Simulation summary

[rev-vdW-DF2] one V atom on free-standing monolayer 1H-TaS2 with one Ta vacancy, where it lands: Bader charge on the V atom = 1.37 e, Hirshfeld magnetic moment of V = 1.04 Bohr magnetons, total spin moment M_tot = 1.54 Bohr magnetons, minimum V–S distance = 2.41 angstrom, minimum V–Ta distance = 3.31 angstrom
[rev-vdW-DF2] the reaction CNH* → CN* + H* on Ru(10-11) (remark: not checked against measurements): ΔE_r (each adsorbed species calculated separately) = -0.28 eV
[transition-state theory on r²SCAN+rVV10] alpha-cristobalite SiO2 (101) surface bearing 4.9 F per square nanometre, ligand transfer F* + Zn(CH3)2 → CH3* + ZnF(CH3), which hands CH3 to a top Si atom (originally bonded to 3 O and 1 F), A = 1.63 nm² per surface cell (remark: this method missed its lab check on barriers): base-10 logarithm of the forward rate per unoccupied site in s⁻¹, from the gas at 1 Torr, 150 °C = -10.3, base-10 logarithm of the forward rate per unoccupied site in s⁻¹, from the gas at 1 Torr, 250 °C = -8.1, base-10 logarithm of the forward rate per unoccupied site in s⁻¹, from the gas at 1 Torr, 350 °C = -6.6, log10 of the kinetic constant in s⁻¹ for the adsorbed molecule passing over the barrier at 150 °C = -3.3, log10 of the kinetic constant in s⁻¹ for the adsorbed molecule passing over the barrier at 250 °C = -0.5, log10 of the kinetic constant in s⁻¹ for the adsorbed molecule passing over the barrier at 350 °C = 1.5
[PBE0-D3(BJ)] gas-phase reaction WCl5(NCO) → WCl5 + NCO (remark: not checked against measurements; spin-orbit coupling is treated only roughly): bond dissociation enthalpy, ΔH_298 = 254.8 kJ/mol, entropy of reaction at 298 K and 1 bar = 178 J/(mol K)